{"formula": "Mg3Rh2Zn4 intermetallic", "sg": "C2/m", "case": "(100)-oriented surface, 4.2 Å thick film", "xc": "HSE12s", "remark": "doubtful: it includes the strain energy of another functional's geometry", "surface energy [J/m²]": 1.43}
{"formula": "Cu2SiSe3 (100) surface", "sg": "Cmc21", "case": "11.5 Å thick film", "xc": "HISS", "remark": "doubtful: it includes the strain energy of another functional's geometry", "surface energy [J/m²]": 0.18}
{"formula": "La2PtAl6Si4", "sg": "R-3m", "case": "(10-11) surface, 7.2 Å film", "xc": "PET-OMat-S (machine-learned potential)", "surface energy [J/m²]": 1.11}
{"formula": "lanthanum platinum selenide La2PtSe", "sg": "P63/mmc", "case": "(11-20)-oriented surface, 6.2 Å thick film", "xc": "vdW-DF2", "remark": "doubtful: it includes the strain energy of another functional's geometry", "surface energy [J/m²]": 0.85}
{"formula": "TaRh2 intermetallic", "sg": "I41/amd", "case": "(001)-oriented surface, 12.0 Å thick film", "xc": "optB86b-vdW", "remark": "doubtful: it includes the strain energy of another functional's geometry", "surface energy [J/m²]": 2.97}
{"formula": "Nb2Cu", "sg": "I4/mcm", "case": "(100) surface, 12.5 Å film", "xc": "r²SCAN+SOC", "surface energy [J/m²]": 2.37}
{"formula": "Mg2RhAu intermetallic", "sg": "Fm-3m", "case": "(110)-oriented surface, 6.7 Å thick film", "xc": "MS1", "remark": "doubtful: it includes the strain energy of another functional's geometry", "surface energy [J/m²]": 1.32}
{"formula": "ordered Na0.5Li0.5O (11-20) surface", "sg": "P63/mmc", "case": "8.2 Å thick film", "xc": "r²SCAN", "surface energy [J/m²]": 0.85}